First-principles data

According to DD-PBE0 on HSE06 geometries, interstitial Mo in diamond cubic Si [Fd-3m] (charge +1, spin 1/2, about C3v symmetry, nucleus: Si with 4 Si at 2.34 to 2.35 Å, 4.83 Å from the atom with the most spin) (remark: sensitive to the k-mesh) has a net unpaired spin inside the atomic Voronoi polyhedron of 0.046 electrons.